Calculated properties

TiN(001)/a-Ta<sub>2</sub>O<sub>5</sub>/TiN(001) MIM structure with 5.2 added oxygen atoms per nm², Ta atom (bonded to 1 N at 1.88 Å and 4 O at 1.90 to 2.04 Å; bonded to the added N; 3.8 Å into the amorphous Ta2O5 from the electrode's outer plane) at N on O's site (2.0 Å into the amorphous Ta2O5 from the electrode's outer plane) in a stack by PBEsol ΔSCF on r2SCAN geometries (remark: atoms' shifts narrowly missed their lab check; one small model of the interface; the oxide's binding energies are probably too high) → Ta 4f binding energy relative to gas-phase TaF<sub>5</sub> (solid referenced to the Fermi level, gas to the vacuum level) -10.57 eV
pristine TiN (100) facet, C atom (bonded to 2 H, N and C; C-N 1.48 Å, C-C 1.52 Å; one of 3 alike) of intact adsorbed Hf(NEtMe)4, θ = 0.56 nm⁻² by RPBE ΔSCF on r2SCAN+rVV10 geometries (remark: not checked against measurements; the hole is probably overscreened in this small cell) → core-level C 1s binding-energy shift (relative to C bonded to 2 H, N and C in gaseous Hf(NEtMe)4, after adding the adsorbate-free surface's work function) -1.47 eV
transition state of the gas-phase protolysis Ru(Me-amd)2(CO)2 + HCl → Ru(Me-amd)Cl(CO)2 + HMe-amd, singlet path, step 2 of 2; HMe-amd: N,N'-dimethylacetamidine, Me-amd: N,N'-dimethylacetamidinate by ωB97X-D3(BJ) → Ru-N bond length (bond that breaks during the reaction) 2.09 Å, Mayer bond order of the Ru–N bond broken in the reaction 0.65, H-Cl bond length (bond that breaks during the reaction) 1.89 Å, Mayer bond order of the H–Cl bond broken in the reaction 0.36, Ru–Cl distance (bond formed in the reaction) 3.37 Å, ruthenium-chlorine bond order from Mayer analysis for the bond that the reaction forms 0.16
interstitial La in densified vitreous SiO<sub>2</sub>, in charge state +1, mean value across supercells by DD-PBE0 on r2SCAN geometries (remark: not checked against measurements; the glass is a bond-switching model) → diffusion barrier for 10 Å of travel starting at the global-minimum site 3.45 eV
InGaZnO<sub>4</sub> (R3m) containing 1.4×10²¹ cm⁻³ of Mn_Zn defects (11.1% of Zn sites), crystal with separate Ga and Zn layers, neutral dopants in a periodic supercell, undoped r2SCAN lattice parameters, without SOC by HSE06 on r2SCAN geometries (remark: not checked against measurements; the valence band edge is ill-defined) → computed Ē(third-lowest majority-spin in-gap impurity band) − E<sub>VBM</sub> 1.43 eV, computed bottom of the third-lowest majority-spin impurity band in the gap (above the valence band edge) 1.42 eV, computed top of the third-lowest majority-spin impurity band in the gap (above the valence band edge) 1.46 eV, filling of the third-lowest majority-spin impurity band in the gap 100 %, share on Mn of the third-lowest majority-spin impurity band in the gap 62 %, share on Mn's neighbors of the third-lowest majority-spin impurity band in the gap 22 %
clean α-Al<sub>2</sub>O<sub>3</sub>(0001) surface, ordered monolayer of the carboxylic acid C8H8O2 (R-COOH → RCOO* + H*, R = benzyl, H* on a surface anion) by BEEF-vdW on rev-vdW-DF2 geometries (remark: this kind of calculation missed its lab check; at one density or more, includes a rearrangement of the surface) → SAM packing density with the lowest energy per adsorbate (2.56 vs 3.41 vs 5.11) 2.56 molecules/nm²
Sc- and F-doped o-Hf<sub>0.5</sub>Zr<sub>0.5</sub>O<sub>2</sub> (Pca2₁), Sc on 3.12% of cation sites and F on 1.56% of anion sites, σ = 0, single SQS configuration, Zr<sub>16</sub>Hf<sub>15</sub>ScO<sub>63</sub>F by r2SCAN+rVV10 (remark: not checked against measurements) → computed E<sub>g</sub> (counting any defect levels) 4.55 eV
N1 V1 (space group #187), titanium diffusion by exchange with a vacancy, occupying the V lattice site, associated with a missing V atom by RPBE on r2SCAN geometries (remark: the same calculation in r2SCAN missed its lab check) → activation energy of diffusion at a fixed vacancy concentration 2.12 eV
intermediate in the aqueous cleavage of the Si-O bond of SiH2(SiH3)-OH (a cluster model of silicon) by water, 3 further explicit waters, in pure water, associative path; at this point: adduct by B3LYP-D4/C-PCM → internuclear distance of the scissile Si–O bond to the leaving group 1.854 Å
Mo atom dissolved interstitially in amorphous Al<sub>3</sub>O<sub>3</sub>N, in charge state +2, mean value across supercells by r²SCAN (remark: a learned potential made the glass) → Bader atomic charge of Mo at the migration starting point 1.27 e, total spin magnetic moment at the initial NEB endpoint 4 Bohr magnetons, distance from Mo to its nearest atom at the start of migration 2.14 Å, strain energy of the glass in the initial state of migration 3.25 eV
reaction Si<sub>3</sub>H<sub>8</sub>* → SiH<sub>3</sub>SiHSiH<sub>3</sub>* + H* on Si-terminated CoSi<sub>2</sub>(111) precovered with 3.4 (EtCp) per nm², A = 1.49 nm² by rev-vdW-DF2 (remark: the layer has a lower arrangement that the search missed) → d<sub>TS</sub>(Si-H), breaking bond 1.74 Å, abs(ν<sub>imag</sub>) at the TS, rigid slab 186 1/cm, Bader charge on the adsorbate in the transition state (net) -0.33 e, zero-point energy correction to the forward activation energy -0.07 eV
rhombohedral InSe, gold at an interstitial site by HSE (remark: a lower state may be missing; spin-orbit coupling matters here, and is left out; less sure for a partly filled d or f shell; a charge may not be stable; this method missed its lab check) → (1−/0) thermodynamic transition level above the valence band edge 1.13 eV, (1−/0) thermodynamic transition level below the conduction band edge 0.01 eV
6L WS<sub>2</sub> (AbA/BcB/CaC/AbA/BcB/AbA), stacking listed bottom to top, anions in uppercase by rev-vdW-DF2 (remark: not checked against measurements) → mean on-site electrostatic potential of layer 2 with respect to that of layer 1 (layers labeled from the bottom) -52.2 mV, mean on-site electrostatic potential of layer 3 with respect to that of layer 2 (layers labeled from the bottom) -61.0 mV, mean on-site electrostatic potential of layer 4 with respect to that of layer 3 (layers labeled from the bottom) -61.1 mV, mean on-site electrostatic potential of layer 5 with respect to that of layer 4 (layers labeled from the bottom) -60.4 mV, mean on-site electrostatic potential of layer 6 with respect to that of layer 5 (layers labeled from the bottom) 51.4 mV
clean NiSi(010) slab (Miller indices referred to the Pnma cell with b shortest), surface Ni atom (bonded to 4 Si, and to 2 C of the adsorbate; 0.1 Å above the adsorbate-free surface's top heavy atom) beside intact adsorbed Ru(EtCp)2, θ = 0.44 nm⁻² by PBEsol ΔSCF on r2SCAN+rVV10 geometries (remark: its lab check passed, but had no case like this; the thin slab distorts; the surface is metastable, as it has a lower form; partly dissociated, with a bond stretched by over 18%) → E<sub>B</sub>(Ni 2p3/2) − E<sub>B</sub>(substrate Ni 2p3/2) -0.71 eV
unpassivated AlN(10-10) surface, reaction TiCl4 → TiCl3* + Cl* (dissociative adsorption), surface supercell of 0.93 nm² by r2SCAN+rVV10 (remark: not checked against measurements; other bonds change too; that state lies past the path's highest saddle) → energy of adsorption before reaction, with negative values for bound states -3.86 eV
Si on Ga's site with added H near the interface of Al2O3 on cation-terminated In0.5Ga0.5As(001), interface 1 (cation-terminated upper (001) face of In<sub>0.5</sub>Ga<sub>0.5</sub>As under Al<sub>2</sub>O<sub>3</sub>), 3.7 Å into In<sub>0.5</sub>Ga<sub>0.5</sub>As by r²SCAN (remark: one site in one model; the passivant doesn't stay bonded at the defect; includes a wider rearrangement of the stack; not checked against measurements) → H binding energy (positive if bound) relative to interstitial H 7.3 Å into In<sub>0.5</sub>Ga<sub>0.5</sub>As, Fermi level at the In<sub>0.5</sub>Ga<sub>0.5</sub>As VBM 0.23 eV, binding energy of H (positive for bound) referenced to the H interstitial 7.3 Å deep in In<sub>0.5</sub>Ga<sub>0.5</sub>As, E<sub>F</sub> at midgap of In<sub>0.5</sub>Ga<sub>0.5</sub>As 0.23 eV, E<sub>b</sub> (positive = bound) vs. H_i at 7.3 Å depth in In<sub>0.5</sub>Ga<sub>0.5</sub>As, E<sub>F</sub> = E<sub>CBM</sub> of In<sub>0.5</sub>Ga<sub>0.5</sub>As 0.23 eV
amorphous Ga-Zn-O with Ga:Zn = 1:2, O atom (bonded to 2 Ga and 1 Zn; 2.67 Å from the defect) at interstitial H (charge -1; as a hydroxyl; nearest metals Ga at 2.4 Å, Ga at 2.6 Å, Zn at 2.6 Å, Zn at 2.8 Å and Zn at 3.0 Å) by LAK on r2SCAN geometries (remark: such values missed their lab check; a learned potential made the glass; metals trap two of the electrons, and in HSE06 such forms are almost never as stable as charge +1; the sign means little, as η is near 1) → NQCC C_Q for ¹⁷O -4.66 MHz
the reaction HfH(NH)Cl* → Hf(NH)Cl* + H* on Hf/N-terminated HfN(100) by harmonic transition-state theory on optB88-vdW//rev-vdW-DF2 (remark: the same calculation in rev-vdW-DF2 missed its lab check on barriers) → log₁₀ of the forward rate constant k<sub>f</sub> (s⁻¹) at 200 °C 4.4, log₁₀ of the forward rate constant k<sub>f</sub> (s⁻¹) at 300 °C 6.0, log₁₀ of the forward rate constant k<sub>f</sub> (s⁻¹) at 400 °C 7.1, log10 of the site-normalized backward rate constant in s⁻¹ at unit coverages, 300 °C 8.9
N on C's site near the interface of SiO2 on the polar faces of 4H-SiC, 3.9 Å into the 4H-SiC from interface 1, the Si face, (0001), of 4H-SiC against SiO2, at a site bonded to 4 Si by HSE (remark: one site in one model; one charge is only metastable; a charge may be bound only by the small cell; this method missed its lab check) → thermodynamic transition level ε(+1/0) relative to the 4H-SiC valence band maximum 3.29 eV, E<sub>CBM</sub> − ε(+1/0) in 4H-SiC -0.15 eV, +1/0 CTL referenced to the VBM of amorphous SiO<sub>2</sub> 5.41 eV, trap level (+1/0) below E<sub>C</sub> of a-SiO<sub>2</sub> 2.06 eV
In-Ga-Zn oxide (amorphous, 5:1:3 metal atomic ratio), In atom (bonded to 6 O; to 5 O without the defect; 3.16 Å from the defect) at an O vacancy holding one H (charge -1; as H on metal; the missing O was bonded to 2 In and 2 Zn; nearest metals In at 1.6 Å, In at 2.0 Å, Zn at 2.1 Å, Zn at 3.2 Å and Zn at 3.5 Å) by r²SCAN (remark: not checked against measurements; a learned potential made the glass; metals trap two of the electrons, and in HSE06 such forms are almost never as stable as charge +1; without the cell's charged background, about 0.2 eV higher per unit of positive charge; with the core hole its sign may differ) → In 1s binding energy shift without final-state effects, relative to the In average in the defect-free film 0.14 eV, In 1s binding energy shift without final-state effects, relative to the same atom in the absence of the defect -0.03 eV
monoclinic ZrO2 (space group P21/c), La on Zr's site next to N on O's site, charge 0, on the O site with 4 Zr at 2.15 to 2.27 Å by r²SCAN (remark: such values missed their lab check) → initial-state O 1s core-level binding-energy shift relative to the perfect crystal (single atom 2.4 Å from the defect center, lower value of the 2 inequivalent sites at that distance) -0.21 eV, O 1s BE(defective) − BE(pristine), initial state only, single atom, higher-valued of 2 kinds of site at 2.4 Å from the defect centre -0.05 eV, defect-induced change in the 1s binding energy of one oxygen atom 2.7 Å from the center of the defect (initial-state model, relative to the perfect crystal) 1.98 eV, defect-induced change in the 1s binding energy of one oxygen atom 2.9 Å from the center of the defect (initial-state model, relative to the perfect crystal) -0.27 eV, defect-induced change in the 1s binding energy of one oxygen atom 3.0 Å from the center of the defect (initial-state model, relative to the perfect crystal) -0.28 eV, defect-induced change in the 1s binding energy of one oxygen atom 3.1 Å from the center of the defect (initial-state model, relative to the perfect crystal) -0.01 eV
In-Ga-Zn oxide (amorphous, 4:2:3 metal atomic ratio), In atom (with a share of the trapped electrons; neighbours O at 2.11, 2.12, 2.17 and 2.20 Å; nearest metal Zn at 2.60 Å; 2.17 Å from the defect) at an O vacancy with one H 3.7 Å away (charge -1; as H on metal; the missing O was bonded to 1 In, 1 Ga and 2 Zn; the metals nearest to the vacant site are Zn at 1.6 Å, In at 2.0 Å, In at 2.2 Å, Zn at 2.3 Å and Ga at 3.0 Å) by LAK on r2SCAN geometries (remark: such values missed their lab check, which had only other elements; a learned potential made the glass; it may ionize in a larger cell; metals trap two of the electrons, and in HSE06 such forms are almost never as stable as charge +1) → ¹¹⁵In quadrupolar coupling constant C_Q -188 MHz, electric field gradient asymmetry parameter 0.28
Si4O5N2 on Si(001), added P atom (bonded to 3 Si at 2.24 to 2.30 Å; 0.9 Å into the Si from the interface) at a Si dangling bond (backed by three Si, a model of the Pb1 centre) with P in place of the Si (charge 0; 0.9 Å into the Si from the interface) in a stack by HSE06 ΔSCF (remark: atoms' shifts narrowly missed their lab check; one small model of the interface) → P 2p3/2 peak position in binding energy (zero at the Si VBM, one-point experimental calibration) 128.28 eV
β-Ga<sub>2</sub>O<sub>3</sub>, nickel incorporated on the gallium sublattice, q = +1 defects on Ga(oct) sites at 1E20/cm³, excl. free-carrier scattering, directional avg. by HSE06 (partly with r2SCAN force constants) + T-matrix and Boltzmann transport (remark: the same calculation in r2SCAN missed its lab check on dopants that give free carriers; the change in the bonds probably reaches beyond the atoms calculated) → phonon thermal conductivity at 300 K with the defect's mass mismatch but unchanged force constants 16.2 W/m-K
single-layer SnS-type PbGeSe<sub>2</sub> with upper Ge/Se and lower Pb/Se atoms, homogeneous ferroelectric switching, lattice constants fixed, s the path length over all atoms by r2SCAN+rVV10 (remark: not checked against measurements) → ΔE at s = 0.11 Å relative to the starting configuration 15.6 meV per 4-atom cell, ΔE at s = 0.23 Å relative to the starting configuration 56.2 meV per 4-atom cell, ΔE at s = 0.34 Å relative to the starting configuration 99.5 meV per 4-atom cell, ΔE at s = 0.47 Å relative to the starting configuration 141.4 meV per 4-atom cell, ΔE at s = 0.57 Å relative to the starting configuration 152.8 meV per 4-atom cell, ΔE at s = 0.71 Å relative to the starting configuration 132.9 meV per 4-atom cell
α-cristobalite SiO2(101) with 4.9 single silanols per nm², band of the bend of OH bonded to Si (the higher in wavenumber of 2 such; one mode per cell) at the reacting site after the step O-H* + Hf(OMe)4 → O-Hf(OMe)3* + MeOH, 1.6 nm² cell by rev-vdW-DF2 (remark: such values missed their lab check in r2SCAN+rVV10; the product may have lower forms) → harmonic frequency 1064 1/cm
bare monoclinic HfO2(001), Cl atom (bonded to Al, and to 2 Hf of the surface; Cl-Al 2.39 Å, Cl-surface Hf 2.53 to 2.80 Å) of intact adsorbed AlCl3, coverage 0.95 per nm² by HSE06 ΔSCF on r2SCAN+rVV10 geometries (remark: not checked against measurements; the surface is metastable, as it has a lower form; at best metastable, as a reacted form is lower) → Cl 2p3/2 core-electron binding energy shift (ΔCEBE) relative to Cl bound to Al in an isolated AlCl<sub>3</sub> molecule -1.65 eV
In-Ga-Zn oxide (amorphous, 4:1:1 metal atomic ratio), O atom (neighbours Ga at 1.83 Å (which has 4 O), Zn at 1.95 Å (4 O), In at 2.08 Å (6 O); 1.52 Å from the defect) at an O vacancy (charge +2; the missing O was bonded to 2 In and 1 Ga; nearest metals Ga at 2.2 Å, In at 2.3 Å, In at 2.4 Å, Zn at 3.0 Å and In at 3.0 Å) by r2SCAN with a full core hole (remark: such values missed their lab check; a learned potential made the glass; includes a lasting rearrangement of the glass) → O K-edge onset energy relative to that of the same atom in the defect-free cell 0.24 eV, O K-edge XAS centroid shift vs. the same atom in the defect-free structure 0.44 eV
diamond cubic Si (space group Fd-3m), Ge on Si's site next to Pt on Si's site, net spin 0 μB at charge +2 and 1 μB at charge +1 by HSE (remark: the pair isn't bound at some charges; such values missed their lab check) → FWHM at 0 K of the luminescence from electron capture by a centre of charge +2 0.11 eV
monoclinic HfO2(001) on amorphous SiO2, Si atom (bonded to 1 H at 1.46 Å and 3 O at 1.60 to 1.66 Å; bonded to the added H; 1.4 Å into the amorphous SiO2 from the interface) at interstitial H (charge -1; 1.5 Å into the amorphous SiO2 from the interface) in a stack by HSE06 ΔSCF (remark: atoms' shifts narrowly missed their lab check; one small model of the interface; atoms move off their sites; the frozen core made Si's shifts 12% too large in test molecules) → Si 2p chemical shift from the average binding energy in the bulk-like region of the amorphous SiO<sub>2</sub> in the absence of the defect -2.06 eV
WPt2 (space group Immm) by RPBE + Boltzmann transport (remark: the same calculation in r2SCAN missed its lab check) → electron-phonon resistivity at 673 K along [100] 22.3 μΩ·cm, phonon-limited electrical resistivity along b at 673 K 47.0 μΩ·cm, c-axis phonon-limited resistivity at 673 K 87.9 μΩ·cm, ρ<sub>ph</sub>,avg at 673 K (average over directions) 38.7 μΩ·cm
*Mo(N(CH<sub>3</sub>)<sub>2</sub>)4 → *Mo(CH<sub>3</sub>NCH<sub>2</sub>)(N(CH<sub>3</sub>)<sub>2</sub>)3 + *H over Al/Mo(321) (Al precoverage 5.4 atoms/nm²), A = 1.67 nm² by optB88-vdW//rev-vdW-DF2 (remark: the same calculation in rev-vdW-DF2 missed its lab check on clean surfaces' barriers; the clean surface was searched harder than the layer) → TS energy shift, covered minus clean surface, gas-referenced 1.26 eV